First-principles data

ωB97M-V//ωB97X-D3(BJ) run on the gas-phase dissociative electron attachment e⁻ + CrOCl2 → CrOCl + Cl⁻ (remark: not checked against measurements) finished: thermochemical threshold at 0 K = -0.04 eV
HISS run on V_O–S complex near the a-Al2O3/a-InGaZnO4 interface, at a depth of 0.4 Å in amorphous Al2O3 from interface 2 (remark: one site in one model; a nearby site is lower; a lower state of another sort isn't counted; includes a wider rearrangement of the stack; not checked against measurements) finished: binding energy with respect to atomic S (positive = exothermic binding), q = +1 → +1 = 2.76 eV
rev-vdW-DF2 run on (001) face of bare monoclinic WO3, ordered monolayer of the alcohol C8H18O (R-OH → RO* + H*, R = octyl, H* on a surface anion) (remark: this kind of calculation missed its lab check; at one density or more, protons moved, so the layer isn't quite the equation's product) finished: packing density with the lower energy per molecule (1.84 vs. 3.69) = 3.69 molecules/nm²
detailed balance with unit sticking on RPBE//rev-vdW-DF2 run on AlHCl2* on Co(0001) (remark: the same calculation in rev-vdW-DF2 missed its lab check on binding energies; a bond is so stretched that an adsorbate may be little more than its pieces; some starts fell apart, so it may be short-lived) finished: log10(k_des/s⁻¹) at 200 °C = 11.0, log10(k_des/s⁻¹) at 300 °C = 11.9, log10(k_des/s⁻¹) at 400 °C = 12.4
LDA run on tetragonal (P42/nmc) ZrO2 with Ca on 3.12% of the cation sites and compensating vacancies on 1.56% of the O sites, clamped to the polar phase's (111) plane at -3% biaxial strain, in its own lowest orientation, one quasi-random Zr31CaO63 cell (remark: the same calculation in r2SCAN+rVV10 missed its lab check; the tetragonal cell is distorted, and is tetragonal only on average) finished: energy referenced to the polar Pca21 film = -46.2 meV per formula unit
scalar-relativistic r²SCAN run on an isolated pair of neutral Rb and La atoms, lowest electronic state found, positive if the La end is positive finished: μ at 2.4 Å separation = -3.02 D, μ at 2.6 Å separation = -3.79 D, μ at 2.8 Å separation = -4.45 D, μ at 3 Å separation = -4.94 D, μ at 3.25 Å separation = -5.43 D
rev-vdW-DF2 run on an adlayer of Cp on N/Ti-terminated TiN(100), 1.34 nm² cell (remark: not checked against measurements) finished: average formation energy per adsorbate at a coverage of 0.7 nm⁻², relative to gas-phase CH4 and H2 = 4.78 eV, average formation energy per adsorbate at a coverage of 1.5 nm⁻², relative to gas-phase CH4 and H2 = 4.76 eV, average formation energy per adsorbate at a coverage of 2.2 nm⁻², relative to gas-phase CH4 and H2 = 4.74 eV, average formation energy per adsorbate at a coverage of 3.0 nm⁻², relative to gas-phase CH4 and H2 = 4.84 eV, average formation energy per adsorbate at a coverage of 3.7 nm⁻², relative to gas-phase CH4 and H2 = 5.30 eV, average formation energy per adsorbate at a coverage of 4.5 nm⁻², relative to gas-phase CH4 and H2 = 5.70 eV
r²SCAN with semicore states run on InGaZnO4 in a low-density amorphous state at 4.75 g/cm³, Zn atom (bonded to 4 O at 1.90 to 2.16 Å) (the higher in coupling of 2 such), non-defective cell, melt-quench realization 1 (remark: such values missed their lab check; a learned potential made the glass) finished: ⁶⁷Zn NMR quadrupolar coupling parameter C_Q = 28.9 MHz
r²SCAN+rVV10 run on SiO2 (amorphous, Si:OH = 6:1, model formula Si36O75H6), one Kr atom, at one supercell's bottleneck, ringed by 7 Si and 7 O atoms and centred 2.16 Å from the nearest atom of the empty host, with a closest Kr–O contact of 2.75 Å (remark: not checked against measurements; the glass is a bond-switching model) finished: activation energy for permeation, from the gas phase to the top of the easiest path through the glass = 1.34 eV, percolation barrier for diffusion through the glass, measured from the deepest site = 1.67 eV, ZPVE contribution to the permeation energy barrier = 0.02 eV
transition-state theory on optB88-vdW//r²SCAN+rVV10 (no better than guessing on published processes) run on clean W(110) vs. a-Si3N4 bearing 4.3 NH2/nm² and 4.3 NH/nm², initial uptake of bis(cyclopentadienyl)dihydridomolybdenum after the inhibitor acetylacetone (enol) (100 Pa; a full layer wherever it stays), p_precursor = 10 Pa (remark: r2SCAN+rVV10 missed its lab check on sticking probabilities; first steps on ideal surfaces, not a film's selectivity; one patch of a glass that a learned potential made; the limits are for a further step that takes 1 s or no time; the slab has a lower form; this approach missed its lab check on selectivity; uptake on W(110) may be too high) finished: lower limit of log10 of the uptake-rate ratio W(110)/Si3N4 at 150 °C = 41.0, lower limit of log10 of the uptake-rate ratio W(110)/Si3N4 at 250 °C = 33.2, lower limit of log10 of the uptake-rate ratio W(110)/Si3N4 at 350 °C = 28.0, log10(uptake rate on W(110) / uptake rate on Si3N4) at 150 °C, upper limit = 43.1, log10(uptake rate on W(110) / uptake rate on Si3N4) at 250 °C, upper limit = 34.9, log10(uptake rate on W(110) / uptake rate on Si3N4) at 350 °C, upper limit = 29.4
r²SCAN run on amorphous In-Ga-Zn-O (In:Ga:Zn = 1:3:2), Ga atom (neighbours O at 1.82, 1.85 and 1.86 Å; nearest metal Ga at 3.04 Å; 1.83 Å from the defect) with the most spin in its sphere at an O vacancy holding one H (charge 0; as H on metal; the missing O was bonded to 1 Ga and 3 Zn; nearest metals Zn at 1.4 Å, Ga at 1.8 Å, Ga at 3.2 Å, Zn at 3.4 Å and Ga at 3.6 Å) (remark: not checked against measurements; a learned potential made the glass; this method's Ga and In couplings were 30 to 70% too small in two measured radicals; the isotropic part lacks core polarization; this form is never the stable one in HSE06) finished: A_iso(⁶⁹Ga) = 1575 MHz, smallest-magnitude principal value of the ⁶⁹Ga hyperfine tensor = 1506 MHz, ⁶⁹Ga hyperfine principal value (intermediate in magnitude) = 1510 MHz, largest-magnitude ⁶⁹Ga A-tensor principal component = 1709 MHz
r²SCAN run on amorphous In-Ga-Zn-O (In:Ga:Zn = 10:1:1), Zn atom (neighbours O at 1.90, 1.96, 2.00, 2.14 and 2.46 Å; nearest metal In at 2.90 Å), non-defective cell, melt-quench realization 1 (remark: not checked against measurements; a learned potential made the glass) finished: initial-state contribution to the Zn 1s binding energy shift from the average over Zn atoms in the defect-free film = -0.25 eV
LAK + Boltzmann transport with a constant mean free path run on Y2Ni3Si5 in Ibam, r2SCAN structure, axes c < a < b (remark: not checked against measurements) finished: orbital contribution to the transverse MR ratio (3-axis avg., B·λ = 100 T·nm) = 4.3 %, orbital contribution to the transverse MR ratio (3-axis avg., B·λ = 1000 T·nm) = 92 %, three-axis-averaged longitudinal orbital magnetoresistance at Bλ = 100 T·nm = 2.0 %, three-axis-averaged longitudinal orbital magnetoresistance at Bλ = 1000 T·nm = 34 %
r²SCAN+rVV10 run on α-cristobalite SiO2(101) with a single-silanol density of 4.9 nm⁻², band of the symmetric Hf-O stretch of O bonded to two Hf (mixed with the skeletal bend at Hf bonded to three Cl and two O; one mode per cell) at the reacting site after the step Hf-O-H* + HfCl4 → Hf-O-HfCl3* + HCl (earlier: HfCl4 binds at O-H and loses Cl as HCl, then H2O replaces the grafted group's Cl with OH, releasing HCl (three times)), cell area 1.6 nm² (remark: not checked against measurements; the product may have lower forms; less sure, as it couples to atoms that were held) finished: IR band intensity per simulation cell (electric field along the surface normal) = 13 km/mol
RPBE ΔSCF on r²SCAN+rVV10 geometries run on p(2×2)-O/Ir(111) (0.25 ML, fcc hollow), C atom (in C14H17Ru; bonded to 3 H and C) of the adsorbed product of the step Ru(EtCp)2 → C14H17Ru* + H* (Ru(EtCp)2 dissociates at a C-H bond of an ethyl's CH3), coverage 0.98 × 10¹⁴ cm⁻² (remark: not checked against measurements; the product may have lower forms) finished: core-level C 1s binding-energy shift (relative to C bonded to 3 H and C in gaseous Ru(EtCp)2, after adding the adsorbate-free surface's work function) = -0.48 eV
RPBE-D3//r²SCAN+rVV10 run on atomic Cl adsorbed on amorphous HfO2 with 6.7 OH per nm², coverage 0.84 per nm² (remark: not checked against measurements; one small patch, and a learned potential made the glass) finished: adsorption energy, negative when adsorption is favourable = -1.36 eV, ΔE_ads relative to ½ Cl2(g) = -0.07 eV
rev-vdW-DF2 on r²SCAN+rVV10 geometries run on borophosphosilicate glass with three B and two P to 14 Si (modelled as Si28B6P4O75), reaction B-O + HCl → B-Cl + H-O of one molecule with one B-O bond, at one 1.38 Å bond picked as typical, with the attacked B bonded to 3 O, and the leaving O to 1 B and 1 P at an angle of 142° to the bond (remark: the same calculation in r2SCAN+rVV10 missed its lab check on reaction energies; the glass is a bond-switching model) finished: overall reaction energy from the free gas molecule and guest-free glass to the product (negative if downhill) = 0.63 eV
LC-ωPBE-D3(BJ)/SMD//B3LYP-D4 run on cleavage of the Ge–Ge bond in GeH(GeH3)2-GeH3 (Ge cluster model) by HF in aqueous solution, direct mechanism with no adduct intermediate, 3 additional explicit waters, etchant concentration 1 mol/L (remark: this method missed its lab check) finished: ΔGRC relative to isolated reactants (T = 25 °C) = 25.1 kJ/mol, Gibbs energy at 25 °C of the activated complex (forming Ge···F, breaking Ge···Ge, transfer of 4 H) minus that of the isolated reactants = 177.0 kJ/mol, G_rel of the product complex (25 °C, reference: infinitely separated reactants) = 45.0 kJ/mol
transition-state theory on optB88-vdW//r²SCAN+rVV10 run on clean (110) facet of W, tetrakis(dimethylamido)hafnium adsorbed on a full inhibitor layer of thiophene (bound by thiophene → C4H4S*; 2.7 per nm²), 1.48 nm² surface unit cell, gas-phase pressure of 10 Pa (remark: not checked against measurements; with estimated vibrations) finished: lg θeq for molecular adsorption at 250 °C, with no reactions considered = -5.2
ωB97M-V without VV10//ωB97X-D3(BJ) run on gaseous MoF2, name: molybdenum difluoride finished: molecular dipole moment = 2.16 D
transition-state theory on r²SCAN+rVV10 run on amorphous Al2O3 with 7.2 OH/nm², reaction [C6H6N]* + Mo(NtBu)2(NMe2)2 → NMe2* + [C6H6N]Mo(NtBu)2(NMe2) (Mo(NtBu)2(NMe2)2 = bis(tert-butylimido)bis(dimethylamido)molybdenum) at a full inhibitor layer of aniline (bound by aniline + OH* → C6H6N* + H2O; 4.5 per nm²), 1.11 nm² surface unit cell, gas-phase pressure of 10 Pa (remark: not checked against measurements; a higher saddle may lie on the way; a surface atom is drawn up, over an unknown barrier; an inhibitor lifts off the surface, over an unknown barrier; crowded by its periodic images; from a constrained structure, not a true saddle; includes a rearrangement of the surface; one patch of a glass that a learned potential made; the slab has a lower form; the top may be a constrained point on the way into the layer; with estimated vibrations) finished: lg(r_net / s⁻¹) per site, competing pathways excluded, T = 150 °C = -40.8, lg(r_net / s⁻¹) per site, competing pathways excluded, T = 250 °C = -32.6, lg(r_net / s⁻¹) per site, competing pathways excluded, T = 350 °C = -27.5
r²SCAN run on V_O–N complex near the a-HfO2/a-InGa3Zn2O8 interface, at a depth of 0.7 Å in amorphous InGa3Zn2O8 from interface 1 (remark: one site in one model; a nearby site is lower; a lower state of another sort isn't counted; a lower structure may be missing; includes a wider rearrangement of the stack; not checked against measurements) finished: ΔE_pass relative to N2 molecules, EF at mid-gap of a-InGa3Zn2O8 (negative = exothermic) = 0.81 eV, reaction energy of passivation by NH3 with release of 3/2 H2, Fermi level at midgap of amorphous InGa3Zn2O8 (negative = exothermic) = 1.80 eV
r²SCAN + harmonic transition-state theory run on an O vacancy near the interface of amorphous HfO2 on amorphous In2O3, 0.5 Å into the amorphous In2O3 from interface 2, total charge +1, reaction: H in the O vacancy → the vacancy + H on a nearby anion (remark: one path at one site in one model; only H's modes are counted; no tunnelling; not checked against measurements) finished: KIE (kH/kD) of the forward reaction at 125 °C = 1.9, KIE (kH/kD) of the forward reaction at 400 °C = 1.6
r²SCAN+rVV10 run on SiMe3(NMe2) adsorbed on hydroxylated wurtzite ZnO(0001), with 5.6 bridging OH per nm², molecularly adsorbed at 0.92 per nm² (remark: not checked against measurements; the slab has an unscreened polarization field; a bond of the surface opens) finished: adsorption energy, negative when adsorption is favourable = -1.00 eV